Calculated properties

[r2SCAN ΔSCF on r2SCAN+rVV10 geometries] (-111)-oriented monoclinic HfO2 with a hydroxylated surface holding 2.3 terminal OH, 2.3 bridged OH and 2.3 H2O per square nanometre, surface Hf atom (bonded to 6 O, and to O of the adsorbate; 2.0 Å below the adsorbate-free surface's top heavy atom) beside intact adsorbed MoO2Cl2, coverage 0.76 per nm² (remark: its lab check passed, but had no case like this; its calibration, in a metal, may not carry over; a bond of the surface opens; less sure for a transition metal in a compound): core-level Hf 4f7/2 binding energy (from the vacuum level of the adsorbate-free surface, calibrated to one measured line) = 21.07 eV